Calculated properties

Within DFT (PBEsol), a neutral Pd-on-S antisite defect in Pd₆S in #163 (supercell size: 42 atoms, chemical potential limit: Pd-rich) is found to have a formation energy E_f of 3.44 eV.
The neutral Si vacancy (site 14 of 14) in SnGeSi₁₄ in #160 (48-atom cell, μ_i = μ_i(pure element)) was studied in DFT (r2SCAN), where its formation energy E_f equals 1.74 eV.
The neutral Ge vacancy (next to 2 S and 4 Te) in Sn₃Ge₃STe₅ in #1 (24-atom cell, μ_i = μ_i(pure element)) was studied in hybrid DFT (HSE06) (remark: doubtful: it includes the strain energy of another functional's geometry), where its formation energy E_f equals -0.01 eV.
The neutral P vacancy (site 1 of 5) in InGa₆P₅As₂ in #160 (42-atom cell, μ_i = μ_i(pure element)) was studied in BEEF-vdW (remark: doubtful: it includes the strain energy of another functional's geometry), where its formation energy E_f equals 3.13 eV.
A neutral Zr-on-Cu antisite defect (site 1 of 3) in YZr₂Cu₉ in #166 (36-atom cell, μ_i = μ_i(pure element)) was studied in DFT (PBEsol), where its formation energy E_f equals 0.89 eV.
Within r2SCAN+D3(BJ), the neutral Ca vacancy in CaZrF₆ in #67 (32-atom cell, μ_i = μ_i(pure element)) is found to have a formation energy E_f of 15.11 eV.
The neutral Se vacancy (site 2 of 6) in beta-KP₂BiSe₆ (40-atom cell, μ_i = μ_i(pure element)) was studied in DFT (r2SCAN), where its formation energy E_f equals 0.80 eV.
The neutral Th vacancy in RaThN₂ in #194 (32-atom cell, μ_i = μ_i(pure element)) was studied in r2SCAN+D3(BJ)-ATM (remark: doubtful: it includes the strain energy of another functional's geometry), where its formation energy E_f equals 10.36 eV.
The neutral Co vacancy (site 2 of 7) in PdCo₇Si₂Ge₂ in #6 (24-atom cell, μ_i = μ_i(pure element)) was studied in DFT (r2SCAN), where its formation energy E_f equals 0.72 eV.
The neutral O vacancy (3-fold site) in LiAlSi₂O₆ in #21 (40-atom cell, μ_i = μ_i(pure element)) was studied in DFT-LDA (remark: doubtful: it includes the strain energy of another functional's geometry), where its formation energy E_f equals 6.20 eV.
Within AM05, a neutral Sb vacancy in RbK2SbBr6 in R3 (40-atom cell, from the pure elements) (remark: doubtful: it includes the strain energy of another functional's geometry) is found to have a formation energy E_f of 5.23 eV.
Within SOGGA, the neutral Cu vacancy in Pd₆CuGa in #123 (32-atom cell, μ_i = μ_i(pure element)) (remark: doubtful: it includes the strain energy of another functional's geometry) is found to have a formation energy E_f of 1.86 eV.
The neutral Sn self-interstitial in SnSi₂ in #10 (supercell size: 24 atoms, chemical potential limit: Si-rich) was studied in DFT (PBEsol) (remark: doubtful), where its formation energy E_f equals 1.38 eV.
Within DFT-LDA, the neutral vanadium self-interstitial in CsInVCl₆ in #149 (27-atom cell, μ_i = μ_i(pure element)) (remark: not the ground state; doubtful: it includes the strain energy of another functional's geometry) is found to have a formation energy E_f of 1.96 eV.
The neutral Sr self-interstitial in SrRu₂IrGa₄ in #166 (32-atom cell, μ_i = μ_i(pure element)) was studied in DFT (PBEsol), where its formation energy E_f equals 3.38 eV.
Within DFT-LDA, a neutral Ca-on-Pt antisite in CaPt4P2 in P42/mnm (28-atom cell, from the pure elements) (remark: doubtful: it includes the strain energy of another functional's geometry) is found to have a formation energy E_f of -1.14 eV.